Calculated properties

Task: estimate the PBEsol on rescaled r2SCAN geometries result for an interstitial Br atom in Ru [P6$_{3}$/mmc] (P_Br$_{2}$ = 1 bar, solid solution only, compounds not considered) (remark: not checked against measurements; the small cell strains the interstitial, raising its energy).
Answer: log₁₀ c$_{eq}$ (dissolved Br atoms per host atom, T = 100 °C) -132.3, log₁₀ c$_{eq}$ (dissolved Br atoms per host atom, T = 400 °C) -75.7 and log₁₀ c$_{eq}$ (dissolved Br atoms per host atom, T = 800 °C) -49.4